Gd2BiO2 (space group I4/mmm), (100) surface, 3.9 Å film | r2SCAN meta-GGA (remark: doubtful) | workfunction 4.40 eV
ZrMoTe4 (zirconium molybdenum telluride) (space group Cm), freestanding sheet, 2 layers | rVV10 | workfunction 5.28 eV
Sr-Pt-In compound SrPt2In3 (space group Cmcm), (110) surface plane, 20.2 Å film | SG4 | workfunction 2.31 eV
Pt-Cu-In compound Pt2CuIn4 (space group R-3m), (11-20) surface plane, 6.4 Å film | DFT-LDA | workfunction 4.43 eV